Simulation summary

Calculations on ordered Mg0.5Cd0.5O (No. 8) with r²SCAN yield a single-crystal elastic constant C44 of 41.4 GPa, a single-crystal elastic constant C55 of 36.4 GPa, a single-crystal elastic constant C66 of 21.4 GPa, a single-crystal elastic constant C15 of 3.7 GPa, a single-crystal elastic constant C25 of 13.3 GPa and a single-crystal elastic constant C35 of -23.6 GPa. With r2SCAN+U and HSE06, we obtain for HfO7Si2V (No. 5) a single-crystal elastic constant C11 of 288 GPa, a single-crystal elastic constant C12 of 97.3 GPa, a single-crystal elastic constant C13 of 119 GPa, a single-crystal elastic constant C22 of 228 GPa, a single-crystal elastic constant C23 of 143 GPa and a single-crystal elastic constant C33 of 254 GPa. With PBEsol, we obtain for B10La2O19Y (No. 5) a single-crystal elastic constant C11 of 259 GPa, a single-crystal elastic constant C12 of 83.5 GPa, a single-crystal elastic constant C13 of 89.7 GPa, a single-crystal elastic constant C22 of 256 GPa, a single-crystal elastic constant C23 of 66.7 GPa and a single-crystal elastic constant C33 of 282 GPa. Calculations on calcium zinc oxysulfide (CaZnOS) (No. 186) with r²SCAN yield a single-crystal elastic constant C11 of 139 GPa, a single-crystal elastic constant C12 of 58.0 GPa, a single-crystal elastic constant C13 of 51.7 GPa, a single-crystal elastic constant C33 of 111 GPa and a single-crystal elastic constant C44 of 36.5 GPa. Calculations on Se4Sn3Sr (No. 6) with r2SCAN+rVV10 and r2SCAN yield a single-crystal elastic constant C11 of 52.8 GPa, a single-crystal elastic constant C12 of 37.2 GPa, a single-crystal elastic constant C13 of 11.5 GPa, a single-crystal elastic constant C22 of 75.6 GPa, a single-crystal elastic constant C23 of 12.6 GPa and a single-crystal elastic constant C33 of 65.8 GPa. With r2SCAN+rVV10 and r2SCAN, we obtain for SeS (C2) a single-crystal elastic constant C46 of -0.1 GPa. With r2SCAN+rVV10 and r2SCAN, we obtain for lead monoxide (PbO) (No. 31) a single-crystal elastic constant C44 of 8.2 GPa, a single-crystal elastic constant C55 of 4.9 GPa and a single-crystal elastic constant C66 of 6.8 GPa. With r²SCAN, we obtain for ordered Mg0.75Hg0.25O (No. 31) a single-crystal elastic constant C44 of 36.0 GPa, a single-crystal elastic constant C55 of 37.0 GPa and a single-crystal elastic constant C66 of 35.5 GPa.